DFT results

formula	system	method	remark	energy relative to bulk rutile (P42/mnm) and isolated O$_{2}$ at 0 K [meV per cation]	energy of the parent bulk crystal relative to bulk rutile (P42/mnm) [meV per cation]
a free-standing (100) film of 6 cation layers cut from brookite (Pbca) TiO2	indexed on a 9.2 × 5.4 × 5.1 Å cell, with 1 × (O added as a peroxide) on each face per 28 Å² cell	LDA on r²SCAN+rVV10 geometries	not checked against measurements; these methods wrongly put other TiO2 phases below rutile	316.6	-31.7